First-principles data

Ti4AlC3 (space group P63/mmc) / DFT (r2SCAN) / electronic DOS in a window of about ±0.4 eV centered on the Fermi energy: 0.266 states/eV per atom
Zr6C2N (space group P-31m), Ti substituting for Zr, 1 in 18 / GAM (remark: doubtful: the cells may differ in a second way, such as a distortion that only some of them made, so their differences needn't come from the stated change) / electronic DOS in a window of about ±0.4 eV centered on the Fermi energy: 0.750 states/eV per atom
K3Na3Nb8P5O35 (space group R32), substitutional F impurity at the O site (F_O) (site 6 of 7), 1-in-35 replacement / TM / electronic DOS in a window of about ±0.4 eV centered on the Fermi energy: 0.168 states/eV per atom
Si8C2Sn5Ge (space group Amm2) / HLE17 / electronic DOS in a window of about ±0.4 eV centered on the Fermi energy: 0.145 states/eV per atom
Pt3In8Ga (space group Pm-3m) / optB88-vdW / electronic DOS in a window of about ±0.4 eV centered on the Fermi energy: 0.344 states/eV per atom
TiCo2P2 (space group P-3m1) / DFT (PBEsol) / electronic DOS in a window of about ±0.4 eV centered on the Fermi energy: 0.727 states/eV per atom
Nb3V2C2N3 (space group P3m1), neutral vanadium-on-Nb antisite defect (site 3 of 3), simulation box of 40 atoms / SCAN+rVV10 / electronic DOS in a window of about ±0.4 eV centered on the Fermi energy: 0.526 states/eV per atom
Nb2Mn2FeAl (space group Cmcm) / MS1 / electronic DOS in a window of about ±0.4 eV centered on the Fermi energy: 0.835 states/eV per atom / near-E_F spin polarization: 13.80 % / maximum local spin moment: 1.848 μB
BaMoO3 (space group P63/mmc) / BEEF-vdW / electronic DOS in a window of about ±0.4 eV centered on the Fermi energy: 0.382 states/eV per atom
Yb5Au3 (space group I4/mcm) / TM / electronic DOS in a window of about ±0.4 eV centered on the Fermi energy: 0.518 states/eV per atom
BaSrCaRuO6 (space group F-43m) / hybrid DFT (HSE06) (remark: not the ground state) / electronic DOS in a window of about ±0.4 eV centered on the Fermi energy: 0.291 states/eV per atom / near-E_F spin polarization: 99.51 % / max. Γ phonon freq. (computed cell): 817.2 cm⁻¹ / maximum local spin moment: 1.288 μB
Sr2Rh3CuGa4 (space group P-4m2), neutral Rh-on-Ga antisite (site 3 of 3), 30-atom cell / vdW-DF3-opt1 / electronic DOS in a window of about ±0.4 eV centered on the Fermi energy: 0.555 states/eV per atom
V2FeGa (space group Ama2), neutral vacancy on the vanadium sublattice (v_V) (site 2 of 2), simulation box of 32 atoms / DFT (r2SCAN) / electronic DOS in a window of about ±0.4 eV centered on the Fermi energy: 0.814 states/eV per atom
AuCu5Sn6 (space group R-3) / r2SCAN+D3(BJ)-ATM+SOC / electronic DOS in a window of about ±0.4 eV centered on the Fermi energy: 0.323 states/eV per atom
ZrCu4Zn (space group F-43m), neutral vacancy on the Cu sublattice (V_Cu), simulation box of 24 atoms / r2SCAN+D3(BJ)-ATM / electronic DOS in a window of about ±0.4 eV centered on the Fermi energy: 0.383 states/eV per atom
Ca2Mg3Pd (space group R-3m), Zn substituting for Mg, 16.7% Zn / DFT (PBEsol) / electronic DOS in a window of about ±0.4 eV centered on the Fermi energy: 0.619 states/eV per atom